| Crystal | Symmetry | Case | Method | Number of unpaired electrons (q = +2) | Number of unpaired electrons (q = +1) | Number of unpaired electrons (q = 0) | Number of unpaired electrons (q = -1) |
|---|---|---|---|---|---|---|---|
| PbB<sub>4</sub>O<sub>7</sub> | Pmn2<sub>1</sub>, no. 31 | point defect N<sub>O</sub>, crystallographic site 4b, atomic coordinates (0.22, 0.87, 0.32) | r2SCAN with HSE06 band edges | 1 | 0.00 | 1 | 0.00 |